An O atom (bonded to 3 Ga; 3.75 Å from the defect) at interstitial H (charge -1; as a hydroxyl; nearest metals In at 2.5 Å, In at 2.5 Å, In at 2.8 Å, Zn at 2.8 Å and In at 3.0 Å) in amorphous InGaZnO4 (cooled at 270 K/ps) was studied in r²SCAN (remark: not checked against measurements; a learned potential made the glass; metals trap two of the electrons, and in HSE06 such forms are almost never as stable as charge +1; without the cell's charged background, about 0.2 eV higher per unit of positive charge; with the core hole its sign may differ), where its initial-state O 1s binding-energy shift (relative to its element's mean in the defect-free film) equals 0.85 eV and its initial-state O 1s binding-energy shift (relative to the same atom without the defect) equals -0.06 eV.